DFT results

With PET-OMat-S (machine-learned potential), we obtain for AlTeS (P21/c) ([010]–[001] shear strain: +3%) an energy relative to the unstrained cell of 4.539 meV/atom and a shear stress of 2.007 GPa.
With SevenNet-l3i5 (machine-learned potential), we obtain for Hf3C2Sb (P63/mmc) ((0001) in-plane biaxial strain of +0.75%) an energy relative to the unstrained cell of 1.558 meV/atom and a mean in-plane stress, positive in tension of 2.061 GPa.
With DFT-HSE06, we obtain for Zn2Rh4TiGe (P4/mmm) ((001) in-plane biaxial strain of -2%) (remark: doubtful) an energy relative to the unstrained cell of 9.695 meV/atom.
With MACE-MPA-0 (machine-learned potential), we obtain for RhCo4RuMoTa (Amm2) (under uniaxial strain of +3% in the [100] direction) an energy relative to the unstrained cell of 11.87 meV/atom and a uniaxial stress, positive in tension of 9.652 GPa.
Calculations on WMo11 (Immm) (+5.4% shear strain between [001] and [010]) with EAM (force field) yield an energy relative to the unstrained cell of 16.76 meV/atom and a shear stress of 6.388 GPa.
Calculations on SiSn (P63mc) (+1% biaxial strain in the (0001) plane) with DFT-r2SCAN yield an energy relative to the unstrained cell of 2.570 meV/atom and a mean in-plane stress, positive in tension of 1.500 GPa.
With PET-MAD-S 1.6 (machine-learned potential), we obtain for In6S7 (P21/m) (-1.6% uniaxial strain along [010]) an energy relative to the unstrained cell of 1.419 meV/atom and a uniaxial stress, positive in tension of -1.244 GPa.
With DFT-PBEsol, we obtain for Rb2AgBiBr6 (Fm-3m) (-1% uniaxial strain along [111]) an energy relative to the unstrained cell of 0.201 meV/atom and a uniaxial stress, positive in tension of -0.166 GPa.
Calculations on C3H5N9 (P-1) (+2% (001) biaxial strain, out-of-plane dimension fixed) with PET-OMat-S+D3(BJ) (machine-learned potential) yield an energy relative to the unstrained cell of 1.494 meV/atom and a mean in-plane stress, positive in tension of 1.017 GPa.
Calculations on ordered MoS0.5Te1.5 (P3m1) ((0001) in-plane biaxial strain of +1%) with DFT (LDA) yield an energy relative to the unstrained cell of 2.674 meV/atom and a mean in-plane stress, positive in tension of 1.851 GPa.
With DFT-PBEsol, we obtain for LiSn2Cl5 (P1) (+2% biaxial strain in the (001) plane) an energy relative to the unstrained cell of 0.454 meV/atom and a mean in-plane stress, positive in tension of 0.249 GPa.
With SevenNet-l3i5+D3(BJ) (machine-learned potential), we obtain for CdAs2 (cadmium diarsenide) (I4122) ((110) in-plane biaxial strain of +1%) an energy relative to the unstrained cell of 1.091 meV/atom and a mean in-plane stress, positive in tension of 0.692 GPa.
Calculations on Ga2Zn6Ag3BO12 (I222) ((010) in-plane biaxial strain of +2.25%) with DFT-PBEsol yield an energy relative to the unstrained cell of 3.836 meV/atom and a mean in-plane stress, positive in tension of 2.351 GPa.
With Stillinger-Weber (force field), we obtain for Zn2Cd3Se2Te3 (R3m) ([1-100]–[0001] shear strain: +4.5%) an energy relative to the unstrained cell of 4.085 meV/atom and a shear stress of 0.999 GPa.
With Stillinger-Weber (force field), we obtain for ordered Cd0.25Hg0.75S (R3m) (under uniaxial strain of +2.4% in the [11-20] direction) an energy relative to the unstrained cell of 3.392 meV/atom and a uniaxial stress, positive in tension of 1.798 GPa.
With DFT-r2SCAN, we obtain for BiBa2Br (R-3m) ((0001) in-plane biaxial strain of -3%) an energy relative to the unstrained cell of 10.41 meV/atom and a mean in-plane stress, positive in tension of -1.258 GPa.
With DFT (LDA), we obtain for MgGeN2 (R-3m) (+1% uniaxial strain along [1-100]) an energy relative to the unstrained cell of 1.150 meV/atom and a uniaxial stress, positive in tension of 4.061 GPa.
With PET-OMat-S (machine-learned potential), we obtain for InGa3Al2N6 (R3) (-3% biaxial strain in the (11-20) plane) an energy relative to the unstrained cell of 23.60 meV/atom and a mean in-plane stress, positive in tension of -10.84 GPa.
Calculations on MoTa7 (R-3m) (under uniaxial strain of +2.4% in the [1-100] direction) with EAM (force field) yield an energy relative to the unstrained cell of 6.308 meV/atom and a uniaxial stress, positive in tension of 4.740 GPa.
With EAM (force field), we obtain for L12 Pt3Ag (Pm-3m) (+1% uniaxial strain along [110], other dimensions held) an energy relative to the unstrained cell of 1.605 meV/atom and a uniaxial stress, positive in tension of 3.325 GPa.
Calculations on Co5NbTi4 (P4/mmm) ((100) in-plane biaxial strain of -0.8%) with SevenNet-0 (machine-learned potential) yield an energy relative to the unstrained cell of 0.229 meV/atom and a mean in-plane stress, positive in tension of -0.315 GPa.
With SevenNet-l3i5 (machine-learned potential), we obtain for Ca6SnSiO2 (P4/mmm) (+2.4% biaxial strain in the (110) plane, other dimensions held) an energy relative to the unstrained cell of 10.02 meV/atom and a mean in-plane stress, positive in tension of 2.831 GPa.
With r2SCAN+D3(BJ), we obtain for W4Se5S3 (Cm) (+1.5% uniaxial strain along [010]) an energy relative to the unstrained cell of 2.702 meV/atom and a uniaxial stress, positive in tension of 2.963 GPa.
With DFT-r2SCAN, we obtain for Ge3SnSe2Te2 (P4mm) (+0.8% uniaxial strain along [110]) an energy relative to the unstrained cell of 0.624 meV/atom and a uniaxial stress, positive in tension of 1.044 GPa.